Calculated properties

the isolated neutral La–Pb diatomic system (head-on impact, CM-frame energies, lowest electronic state obtained) was studied in scalar-relativistic CCSD(T) (remark: not checked against measurements; lacks spin-orbit coupling, which matters here), where its distance of closest approach at 1 eV equals 2.286 Å, its distance of closest approach at 30 eV equals 1.670 Å and its distance of closest approach at 100 eV equals 1.340 Å.